Computed values

With DFT (r2SCAN), we obtain for a (110)-oriented film of BeSnP₂ (around 10 Å in thickness, indices relative to the ordered structure's axes, outermost P exchanged for As) an ionization energy of 5.12 eV.
Calculations on Zr2CoNiIn (space group Cmmm) with WC yield a D(E) averaged from about 0.4 eV below to about 0.4 eV above EF of 0.711 states/eV per atom.
Calculations on the (101) surface of Bi2O2Se (space group I4/mmm) (11.1 Å film) with DFT (PBEsol) yield an electron affinity χ of 3.31 eV.
With DFT (PBE), we obtain for a neutral missing In atom (v_{In}) (site 1 of 3) in In₅AlN₆ (space group R3) (24 atoms/cell) a cell spin magnetic moment of 3 μ_B and a maximum local spin moment of 0.790 μ_B.
With MACE-MPA-0 (machine-learned potential), we obtain for InGa₅As₆ (space group Pm) a ΔHf of -0.32 eV/atom.
With DFT-LDA, we obtain for the (101̄0) face of 2H-ZnSe (6.9 Å slab) an electron affinity χ of 3.92 eV. Experiment gives ZnSe (F-43m) an electron affinity of 4.09 eV (300 K).
Calculations on a sheet of SnSSe (space group P3m1) (3 layers) with PET-MAD-S 1.6+D3(BJ) (machine-learned potential) yield a cleavage energy Ecl of 0.32 J m-2.
With DFT (PBEsol), we obtain for ScSn3 (space group P63/mmc) a lattice constant a of 6.260 Å and a lattice parameter c of 5.628 Å.